DFT results

formula & case & functional & remark & F–Zn bond length for the shorter additional bond between the two reactants [Å] & Mayer bond order of the shorter additional F-Zn bond between the two reactants & d(F–Zn) of the longer extra bond linking the two reactants [Å] & bond order (Mayer) of the longer extra fluorine–zinc bond joining the two reactants & Hirshfeld charge of the first reactant fragment [e] & excess of spin-up over spin-down electrons on the first reactant's atoms \\
\hline
complex of Ru(C2H5)F4 with Zn(C2H5)F formed when RuF5 and Zn(C2H5)2 exchange ligands in the gas phase & quartet spin state & ωB97X-V & spin-contaminated & 1.95 & 0.40 & 2.00 & 0.34 & -0.78 & 2.10 \\